Computed values

When iridium-193 Mössbauer spectra of RhIrZn$_{6}$ [Pmm2, no. 25] is calculated with DFT (r2SCAN), the ΔE$_{Q}$(Ir) is -0.81 mm/s, the zz component of the Ir electric-field-gradient tensor in its principal axis system is -5.28 ×10²¹ V/m² and the (V$_{xx}$ − V$_{yy}$)/V$_{zz}$ at the Ir site is 0.07.
When BiMgIO$_{6}$ [P312, no. 149] is calculated with DFT (r2SCAN), the root-mean-square displacement of Bi along one axis at 0 K is 0.032 Å, the root-mean-square displacement of Mg along one axis at 0 K is 0.050 Å, the root-mean-square displacement of I along one axis at 0 K is 0.029 Å and the root-mean-square displacement of O along one axis at 0 K is 0.057 Å.
When iridium-193 Mössbauer spectra of Zr$_{3}$MnCo$_{7}$Ir [R3m, no. 160] is calculated with DFT (r2SCAN), the ΔE$_{Q}$(Ir) is -2.21 mm/s, the zz component of the Ir electric-field-gradient tensor in its principal axis system is -14.4 ×10²¹ V/m² and the (V$_{xx}$ − V$_{yy}$)/V$_{zz}$ at the Ir site is 0.00.
We ran r2SCAN with HSE06 band edges on Nb on Hf's site in pyrochlore La2Hf2O7 [Fd-3m] (in the growth that favours it most) and found that its formation energy (E$_{F}$ = E$_{g}$/2) is -0.83 eV.
Experiment gives GaAs (F-43m) a defect level above the valence band of 0.397 eV (for Au, acceptor, substitutional, DLTS). We ran DD-RSH-CAM on Au on Ga's site in zinc-blende GaAs [F-43m] (remark: further charges may be stable; this method failed its lab check on such levels) and found that its (0/-1) CTL above the VBM is 0.49 eV.
When C$_{8}$H$_{6}$N$_{2}$S$_{6}$ [P2$_{1}$/c, no. 14] is calculated with r2SCAN+rVV10 shifted to the HSE06 gap, the RI at 589 nm is 1.77.
When Tl$_{2}$CaOsO$_{6}$ [C2/m, no. 12] is calculated with DFT (r2SCAN), the zz component of the Os electric-field-gradient tensor in its principal axis system is -0.21 ×10²¹ V/m², the (V$_{xx}$ − V$_{yy}$)/V$_{zz}$ at the Os site is 0.97, the Os NQCC (absolute value) is 4.47 MHz and the highest pure quadrupole resonance frequency of osmium is 2.56 MHz.
We ran r2SCAN with HSE06 band edges on a lanthanum-on-tungsten antisite in beta-La$_{2}$WO$_{6}$ [P2$_{1}$2$_{1}$2$_{1}$, no. 19] (site 4a at 0.04 0.38 0.13, in the growth that favours it most) and found that its formation energy (E$_{F}$ = E$_{g}$/2) is 2.56 eV.
We ran hybrid DFT (HSE06) on a magnesium dopant on an aluminum site paired with a strontium dopant on a lanthanum site in rhombohedral LaAlO$_{3}$ [R$\bar{3}$c, no. 167] (remark: a level of Mg_Al–Sr_La may be missing; shallow levels aren't counted) and found that its lowest stable q is -2 e.
When AuSbO$_{4}$ [Cc, no. 9] is calculated with DFT (r2SCAN), the root-mean-square displacement of Au along one axis at 0 K is 0.027 Å, the root-mean-square displacement of Sb along one axis at 0 K is 0.029 Å and the root-mean-square displacement of O along one axis at 0 K is 0.056 Å.
We ran DFT (r2SCAN) on osmium-189 Mössbauer spectra of Ba$_{2}$PbOsO$_{6}$ [P$\bar{1}$, no. 2] and found that its Os quadrupole interaction eQV_zz is -8.88 mm/s, its zz component of the Os electric-field-gradient tensor in its principal axis system is -12.5 ×10²¹ V/m² and its (V$_{xx}$ − V$_{yy}$)/V$_{zz}$ at the Os site is 0.43.
When the 193Ir Mössbauer spectrum of ScIrPdGa [I-4m2] is calculated with DFT (r2SCAN), the ΔE$_{Q}$(Ir) is 1.13 mm/s, the zz component of the Ir electric-field-gradient tensor in its principal axis system is 7.34 ×10²¹ V/m² and the (V$_{xx}$ − V$_{yy}$)/V$_{zz}$ at the Ir site is 0.00.